A defect pair of a boron substitutional on carbon and a phosphorus substitutional on silicon in 3C-silicon carbide (3C polytype, charge 0, C3v symmetry, atom: the defect's B, with 1 P and 3 Si as neighbours) was studied in HSE06 at r²SCAN's lattice, where its Einstein frequency along the stiffest axis (all other atoms fixed) equals 823 cm-1.